Computed values

O3-type sodium chromium disulfide / vdW-DF-cx / largest spin moment on one atom: 3.049 μB [experimental value: ordered moment 2.48 μB (for Cr, powder neutron diffraction)]
ZrAg (P4/nmm, #129), on the lattice of TiAg / DFT-PBEsol (remark: doubtful) / density of states within about 0.2 eV of the Fermi level: 0.582 states/eV per atom / mean Fermi velocity: 4.111 10⁵ m/s
ditungsten boride (I4/mcm, #140), -1% biaxial strain in the (001) plane / PW91 / density of states within about 0.2 eV of the Fermi level: 0.555 states/eV per atom
ordered Si2.5Sn0.5C2 (R3m, #160) / DFT (LDA) (remark: doubtful: it includes the strain energy of another functional's geometry) / formation energy: 0.12 eV/atom
CaCd2As2 (P-3m1, #164) / GW (G₀W₀@PBE) / computed smallest direct gap: 0.813 eV
Mg2CaCl6 (C2/m, #12) / HSE06@PBE / computed band gap: 6.64 eV
cubic perovskite cesium trichlorostannate / PET-MAD-S 1.6+D3(BJ) (machine-learned potential) / longitudinal speed of sound in a polycrystal: 3.357 km/s / transverse speed of sound in a polycrystal: 1.726 km/s / elastic Debye temperature: 177.8 K
Pb4SSeTe2 (Pmm2, #25), +1.6% biaxial strain in the (001) plane / DFT-HSE06 (remark: doubtful: the step to a band edge, which was taken from another method's bands, may not hold here) / computed band gap: 0.96 eV
HfNi2Si2 (I4/mmm, #139), -1% uniaxial strain along [001] / PW91 / density of states within about 0.2 eV of the Fermi level: 0.500 states/eV per atom
AuAg2Sn (Fm-3m, #225), on the lattice of LiAg2Sn / DFT-PBE (remark: without LO-TO splitting) / highest zone-center phonon: 148 cm-1
ThRh2Si2 (I4/mmm, #139), +1.2% biaxial strain in the (100) plane / DFT-PBEsol / density of states within about 0.2 eV of the Fermi level: 0.515 states/eV per atom / energy relative to the unstrained cell: 4.276 meV/atom / mean in-plane stress, positive in tension: 3.371 GPa
GaAlAsSb (R3m, #160), on the lattice of GaAlPSb / DFT-PBEsol / computed smallest direct gap: 0.687 eV
MoSeTe (P-6m2) / DFT-r2SCAN / electron effective mass: 0.70 m_e
K2MgHfO4 (C2/m, #12), -1% uniaxial strain along [001] / DFT-PBEsol / lattice constant a: 12.25 Å / lattice constant b: 3.202 Å / lattice constant c: 5.477 Å / density: 5.389 g/cm³ / mean distance to the nearest neighbour: 2.239 Å / shortest distance from K to its first shell of neighbours: 2.663 Å
CaAl2HfO6 (Pmma, #51), Pmma order with 67% unlike pairs / DFT-PBEsol / hole mass (harmonic mean over directions): 1.099 m_e / energy relative to the Imm2 order: 11.14 meV/atom
V3PdCu3Mg (P4mm, #99) / DFT-PBE (remark: doubtful: the average over energy may be far from the value at the Fermi level itself, and can even change the other way) / density of states within about 0.2 eV of the Fermi level: 0.603 states/eV per atom
ZrPtGe (F-43m, #216) / DFT-PBE / bulk modulus: 145 GPa
cadmium(II) chloride, 2D sheet / DFT (LDA) / ionization potential: 8.15 eV
ordered InP0.2As0.8 (R3m, #160) / DFT (LDA) / volume: 27.1 Å³/atom
PdCu2AuSn2 (I4mm, #107) / LAK / density of states within about 0.2 eV of the Fermi level: 0.267 states/eV per atom
SnSi3CGe3 (Amm2, #38), +2% uniaxial strain along [010] / DFT-PBEsol / density of states within about 0.2 eV of the Fermi level: 0.250 states/eV per atom
RuCo2Ni (P4/mmm) / DFT-PBEsol (remark: not the ground state) / density: 10.40 g/cm³ / mean distance to the nearest neighbour: 2.469 Å / lattice constant a: 2.528 Å / lattice constant c: 6.937 Å / mean distance from the Ru site to its 12 nearest neighbours: 2.532 Å
ordered BeSe0.75S0.25 (P-43m, #215) / PET-OMat-S+D3(BJ) (machine-learned potential) / volume: 16.0 Å³/atom
InGa2Al3N6 (Cm), +1% uniaxial strain along [001], other dimensions held / DFT-r2SCAN / mean distance to the nearest neighbour: 1.919 Å / shortest distance from N to its first shell of neighbours: 1.856 Å / longest distance from N to its first shell of neighbours: 2.164 Å
TiRhCoAl (P4mm, #99) / MACE-MPA-0 (machine-learned potential) / volume: 13.4 Å³/atom
rocksalt calcium selenide, +1.5% uniaxial strain along [110] / DFT-PBEsol / hole mass (harmonic mean over directions): 0.379 m_e / energy relative to the unstrained cell: 1.295 meV/atom / uniaxial stress, positive in tension: 1.131 GPa
Ba2CoS2Br2 (I4/mmm, #139), no spin / DFT-PBE / lattice constant a: 4.561 Å / lattice constant c: 18.39 Å / density: 4.839 g/cm³ / mean distance to the nearest neighbour: 2.870 Å
Sn2ZrTiO6 (Amm2, #38) / MACE-MPA-0+D3(BJ) (machine-learned potential) (remark: doubtful: it relaxed to a cell whose proportions differ from the given one's by over 8%) / lowest optical phonon at the zone centre (negative if imaginary): -99.67 cm⁻¹
ordered MoS0.5Se1.5 (P3m1, #156), +1% biaxial strain in the (0001) plane / rSCAN / hole mass (harmonic mean over directions): 0.829 m_e
Be3ZnS3Se (R3m, #160) / PET-OMat-S (machine-learned potential) / bulk modulus: 79 GPa
InGa2BN4 (Cm, #8), at 10 GPa / DFT-PBEsol / electron effective mass: 0.23 m_e
Bi4PO4I (C2/m), +0.75% biaxial strain in the (001) plane / revPBE+D3(BJ) / computed band gap: 0.34 eV